Calculated properties

- one H2 molecule on free-standing monolayer h-BN with a 16-atom hole (four rings, fused as in pyrene) whose 10 rim atoms each carry one H, the relaxed defect's two sides differ, and one is called the upper, in its physisorption well on the upper side: r2SCAN+rVV10 greatest distance by which a membrane atom is displaced 0.24 Å, total spin magnetic moment 0.00 Bohr magnetons